DFT results

[GGA-PBEsol] Pb4Sn4S2TeSe5 (Pm): energy of mixing from Pb2Sn2SSe3 and Pb2Sn2STe3 in the R-3m structure = 5.721 meV/atom